Computed values

Formula; Space group; Method; Bulk modulus [GPa]
InPt4Ge3; Cmc2_1; DFT-r2SCAN; 147
Au4Pt7Ti3; Cmmm; DFT-r2SCAN; 212
Pt2Ta8C7; P-3m1; DFT-PBEsol; 308
Sn2Ba3O7; I4/mmm; r²SCAN+rVV10; 131
NiRh3; Pmmn; DFT-r2SCAN; 231
Zn4Pt4NiMg; Pm; DFT-r2SCAN; 174
Os2Ru3FeMg2Si8; P-1; r²SCAN+rVV10; 190
Al2CS; P-4m2; DFT-r2SCAN; 122